Computed values

According to LAK, AlAuCaSi2 (I-4m2) has an E$_{form}$ of -0.29 eV atom⁻¹.